When a Zn atom (bonded to 4 O at 1.90 to 2.08 Å) in InGaZnO<sub>4</sub> (amorphous, quench rate = 3 K/ps) (defect-free, quenched sample 4) is calculated with DFT-r2SCAN (remark: such values missed their lab check; a learned potential made the glass), the quadrupole coupling C_Q of ⁶⁷Zn is 35.7 MHz and the field-gradient asymmetry η is 0.12. We ran CCSD(T)-corrected RPA+rSE//r²SCAN+rVV10 on InMe3 adsorbed on α-cristobalite SiO2(101) with 2.4 OSiMe3 and 2.4 OH per nm² (coverage 0.61 per nm², intact) (remark: not checked against measurements; distant slab atoms move, so it may depend on the cell's size; one of several forms of this termination) and found that its adsorption energy (negative if bound) is -0.62 eV.